r2SCAN+rVV10 predicts that CaSnTe2 (space group R-3m) has an enthalpy of formation of -1.06 eV per atom.
Measurements on K2O (Fm-3m) find a formation enthalpy of -361.5 kJ/mol (298 K). r2SCAN gives K2O (space group P-62m) an enthalpy of formation of -1.12 eV per atom.
r2SCAN+rVV10 predicts that Mg2NF (space group I41/amd) has an enthalpy of formation of -2.06 eV per atom.
r2SCAN predicts that LiCaHg (space group Pnma) has an enthalpy of formation of -0.43 eV per atom.